Calculated properties

According to harmonic transition-state theory on r²SCAN+rVV10//rev-vdW-DF2, the bimolecular surface reaction of RhCl(CO)2 and BH2 adsorbates to Rh(CO)2 and BH2Cl adsorbates on the (211) face of rhodium (remark: the same calculation in rev-vdW-DF2 missed its lab check on barriers; the slab's lower magnetic state isn't used) has a log10 of the forward rate constant in s⁻¹ (200 °C, per site at unit coverages) of 1.4, a log10 of the forward rate constant in s⁻¹ (300 °C, per site at unit coverages) of 3.3, a log10 of the forward rate constant in s⁻¹ (400 °C, per site at unit coverages) of 4.7 and a log10 of the backward rate constant in s⁻¹ (300 °C, per site at unit coverages) of 6.5.
According to LDA, vacancy-compensated Lu-doped Pca2₁ HfO2, Lu on 12.5% of cation sites and vacancies on 3.12% of O sites (fully relaxed, single Hf28Lu4O62 SQS) (remark: not checked against measurements) has a lattice constant a of 5.176 Å, a lattice constant b of 5.005 Å and a lattice constant c of 5.048 Å.
At the B3LYP-D4/C-PCM with no outer waters level, aqueous [Ru(H2O)6]³⁺ (octahedral, doublet) shows a O-H bond length of the most positive H of 0.975 Å, a zero-point energy of 409.2 kJ/mol and a coordination number of Ru of 6.
According to LAK ΔSCF on r²SCAN geometries, a hydroxyl's O at interstitial H (charge +1) in amorphous In-Ga-Zn oxide (In:Ga:Zn = 1:2:1) (remark: a learned potential made the glass; some sites include a lasting rearrangement of the glass) has a scatter (1σ) of the core-level O 1s binding-energy shift (over 15 sites) of 0.45 eV.
According to PBEsol, Al-doped rutile TiO2 with 1 Al replacing Ti and 1 interstitial H per 8 formula units (lowest-energy configuration found, (110) film under 0% biaxial strain, space group P1, ideal rutile axes with a ≤ b) (remark: the same calculation in PBEsol on the r2SCAN+rVV10 structure missed its lab check) has an optical permittivity along a of 6.37, an optical permittivity along b of 6.45 and an optical permittivity along c of 7.46.
According to r²SCAN+rVV10, Pb-doped monoclinic Hf0.5Zr0.5O2 (P21/c) with Pb on 3.12% of cation sites and charge-compensating vacancies on 1.56% of O sites (fully relaxed, single Zr16Hf15PbO63 SQS) has an effective coordination number of O of 3.4 and a mean bond length of O of 2.135 Å.
According to DD-r²SCAN + one-dimensional multiphonon theory with HSE06 coupling, N on Si's site next to a vacancy of Si in diamond cubic Si (Fd-3m) (net spin 1 μB at charge 0 and 0 μB at charge -1) (remark: the spin is unsure; a lower electronic state was found; such values missed their lab check badly, and real capture can be far faster) has a direct multiphonon capture cross-section at 300 K (electron capture at charge 0) of 2.2e-14 cm².
At the rev-vdW-DF2 level, MgCp2 adsorbed on bare NiSi(010), in the setting Pnma, whose b is the shortest axis (adsorbed as the whole molecule, 0.89 per square nanometre) (remark: not checked against measurements; may include a relaxation of the slab itself; partly dissociated, with a bond stretched by over 18%; the thin slab distorts; the surface is metastable, as it has a lower form; at best metastable, as a reacted form is lower in r2SCAN+rVV10) shows an adsorption energy (negative if bound) of -1.53 eV.